First-principles data

| Formula | Space group | Functional | Result |
|---|---|---|---|
| Nb3ZrS6 | P6_322 | r2SCAN | avg. Bader vol. (Zr) 14.3 Å^3; avg. Bader vol. (Nb) 13.4 Å^3; avg. Bader vol. (S) 22.9 Å^3 |
| Fe3CoPd12 | P4/mmm | r2SCAN | avg. Bader vol. (Fe) 10.7 Å^3; avg. Bader vol. (Co) 11.3 Å^3; avg. Bader vol. (Pd) 15.5 Å^3 |
| UNiNaS4 | P2_1/m | r2SCAN | avg. Bader vol. (Na) 9.9 Å^3; avg. Bader vol. (Ni) 11.9 Å^3; avg. Bader vol. (U) 18.5 Å^3; avg. Bader vol. (S) 26.3 Å^3 |
| neptunium pentafluoride | I4/m | r2SCAN+rVV10 | avg. Bader vol. (Np) 15.0 Å^3; avg. Bader vol. (F) 14.9 Å^3 |
| Pd3Ni2 | C2/c | r2SCAN | avg. Bader vol. (Ni) 11.1 Å^3; avg. Bader vol. (Pd) 15.0 Å^3 |
| Ni12CoSb3 | P4/mmm | r2SCAN | avg. Bader vol. (Co) 10.6 Å^3; avg. Bader vol. (Ni) 11.2 Å^3; avg. Bader vol. (Sb) 16.1 Å^3 |
| AlLa2Si | Amm2 | r2SCAN | avg. Bader vol. (La) 26.8 Å^3; avg. Bader vol. (Al) 23.6 Å^3; avg. Bader vol. (Si) 33.5 Å^3 |
| Ce2SiCl2 | R-3m | r2SCAN+rVV10 | avg. Bader vol. (Ce) 22.7 Å^3; avg. Bader vol. (Si) 34.6 Å^3; avg. Bader vol. (Cl) 33.4 Å^3 |
| CaMn5O7 | P21/m | r2SCAN+U | avg. Bader vol. (Ca) 11.4 Å^3; avg. Bader vol. (Mn) 9.2 Å^3; avg. Bader vol. (O) 12.6 Å^3 |
| NbO2 | P21/c | r2SCAN | avg. Bader vol. (Nb) 10.2 Å^3 |
| PuPa2Tl3Te6 | C2/m | r2SCAN+rVV10 | avg. Bader vol. (Tl) 31.8 Å^3; avg. Bader vol. (Pa) 24.3 Å^3; avg. Bader vol. (Pu) 24.1 Å^3; avg. Bader vol. (Te) 41.1 Å^3 |
| Eu5Zr3S12 | P-62m | r2SCAN | avg. Bader vol. (Eu) 18.6 Å^3; avg. Bader vol. (Zr) 12.5 Å^3; avg. Bader vol. (S) 27.8 Å^3 |